First-principles data

CuSb3 (space group R-3m, no. 166)
functional: r2SCAN+rVV10
heat of formation: 0.1 eV/atom

SrLaMgTaO6 (space group P2_1, no. 4), (110) surface plane
functional: r2SCAN
remark: may be polar
surface energy σ: 1.5 J/m^2

MgTi4N5 (space group Immm, no. 71)
functional: r2SCAN
volume per atom: 10 Å^3/atom

Tl4SiS4 (space group Cc, no. 9)
functional: HSEsol
calculated energy gap: 2.4 eV
measured: Tl4SiS4 (phase not stated): band gap = 2.2 eV

Ca2Si2As3P (space group C2, no. 5)
functional: r2SCANh
ε(0): 22

MgTaN2 (space group I41/amd)
functional: r2SCAN
root-mean-square Fermi speed ⟨v_F²⟩^(1/2): 7.67 10⁵ m/s
a-axis plasma energy ħω_p: 6.47 eV
plasma frequency ωp along b: 6.47 eV
ωp,c: 2.83 eV

MgGaAlS4 (space group Pnma, no. 62)
functional: r2SCAN with the gap of HSE06, with independent particles
extinction coefficient k of the film at 193 nm: 1.26
film refractive index at 193 nm: 3.14

Mo4Ni3 (space group P6/mmm)
functional: r2SCAN
B0: 258 GPa

La5NiI5 (space group C2/m, no. 12)
functional: HSE06
D_calc: 5.94 g/cm^3
formation energy ΔEcp relative to the most competing phases: 34 meV per atom

Li2PdGa (space group F-43m, no. 216)
functional: r2SCAN
D_calc: 5.71 g/cm^3
formation energy ΔEcp relative to the most competing phases: -22 meV per atom
cohesive energy Ec: 3.06 eV/atom
D(EF): 0.34 per eV per atom

Mg8V5O16 (space group P1)
functional: r2SCAN+U
B0: 166 GPa

Ti6Ga2H (space group Fm-3m, no. 225)
functional: r2SCAN
lowest principal value of ρe-ph at 300 K from r2SCAN with any correction for spin-orbit interaction: 52.07 μΩ-cm